Formula	Space group	System	Theory	Magnetic ions' share of the states at the poorer edge of the gap by DMFT, taken as 0 if there is no gap or a wide band sets it [%]
hexagonal W₂Mn₃Si	#194	double counting: fixed, kelvin: 600	r²SCAN+DMFT at 600 K with a fixed double counting	0.00
cubic Mn₂FeSi	#216	double counting: fixed, kelvin: 600	r²SCAN+DMFT at 600 K with a fixed double counting	0.00
cubic Fe₂CoSn	#216	double counting: fixed, kelvin: 600	r²SCAN+DMFT at 600 K with a fixed double counting	0.00
orthorhombic Mn₅Co₃	#65	double counting: fixed, kelvin: 600	r²SCAN+DMFT at 600 K with a fixed double counting	0.00
quaternary Heusler MnCoNiSn	-	double counting: fixed, kelvin: 600	r²SCAN+DMFT at 600 K with a fixed double counting	0.00
Sr2Ni9Ga	Cmmm	double counting: fixed, kelvin: 600	r²SCAN+DMFT at 600 K with a fixed double counting	0.00
hexagonal Mn₃N	#182	double counting: fixed, kelvin: 600	r²SCAN+DMFT at 600 K with a fixed double counting	0.00
trigonal Mn₄Ta₂O₉	#165	double counting: following, kelvin: 600	PBEsol+DMFT at 600 K	5
Sr6Co4O13	Cmmm	double counting: following, kelvin: 600	PBEsol+DMFT at 600 K	0.00
tetragonal Heusler Rh₂FeSn	-	double counting: fixed, kelvin: 600	r²SCAN+DMFT at 600 K with a fixed double counting	0.00
tetragonal Ba₄Nb₃O₁₀	#139	double counting: following, kelvin: 600	r²SCAN+DMFT at 600 K	0.00
YVO3	Pnma	double counting: following, kelvin: 600	r²SCAN+DMFT at 600 K	84
hexagonal YCo₅	#191	j: 1.2, double counting: fixed, kelvin: 600	r²SCAN+DMFT at 600 K with J = 1.2 eV and a fixed double counting	0.00
orthorhombic MnCoP	#62	double counting: fixed, kelvin: 600	r²SCAN+DMFT at 600 K with a fixed double counting	0.00
orthorhombic SrV₂O₅	#59	u: 5.8, j: 0.1, double counting: following, kelvin: 600	r²SCAN+DMFT at 600 K with U = 5.8 eV and J = 0.1 eV	86
calcite-type vanadium borate	#167	double counting: following, kelvin: 600	r²SCAN+DMFT at 600 K	91